Calculated properties

1. HfMo3Fe8 (P3m1): r2SCAN net magnetic moment 1.7 μB per atom